First-principles data

Pb7S3Se3Te (P1, no. 1), neutral Se vacancy (V_{Se}) (site 2 of 3), 28-atom supercell, elemental reference states | LDA (remark: doubtful: it includes the strain energy of another functional's geometry) | E_form: 2.40 eV
Hf2TaSe4Te2 (C2/m), sheet, 1 layer | SCAN+rVV10 | electronic density of states near the Fermi level (within about 0.2 eV): 0.363 states/eV per atom